{"compound": "Ba8Sr6Ir", "space_group": "R-3", "method": "PET-OMAD-S (machine-learned potential)", "lowest zone-center optical phonon frequency (negative if imaginary) [cm^-1]": 30.05}
{"compound": "Sn3S4Se2", "space_group": "C2/m", "method": "SevenNet-l3i5+D3(BJ) (machine-learned potential)", "lowest zone-center optical phonon frequency (negative if imaginary) [cm^-1]": 51.66}
{"compound": "Sc2Zn3Al", "space_group": "P63/mmc", "method": "GGA-PBEsol", "lowest zone-center optical phonon frequency (negative if imaginary) [cm^-1]": 91.98}
{"compound": "Sc2Pt4AlGe", "space_group": "Amm2", "method": "GGA-PBEsol", "lowest zone-center optical phonon frequency (negative if imaginary) [cm^-1]": 70.99}
{"compound": "Ti3Mo", "space_group": "Imma", "method": "PET-OMAD-S (machine-learned potential)", "lowest zone-center optical phonon frequency (negative if imaginary) [cm^-1]": -55.96}
{"compound": "Sr2RuCuO6", "space_group": "I4/m", "method": "GGA-PBEsol", "lowest zone-center optical phonon frequency (negative if imaginary) [cm^-1]": 113.4}
{"compound": "SrHOBr", "space_group": "P63mc", "method": "SevenNet-0 (machine-learned potential)", "lowest zone-center optical phonon frequency (negative if imaginary) [cm^-1]": 33.87}
{"compound": "ZrTi2Fe3", "space_group": "P4/mmm", "method": "EAM (force field)", "lowest zone-center optical phonon frequency (negative if imaginary) [cm^-1]": 118.8}